Ti2W2C3 (C2/m) by r²SCAN+SOC (remark: doubtful: it includes the strain energy of another functional's geometry) => formation energy from the elements -0.62 eV per atom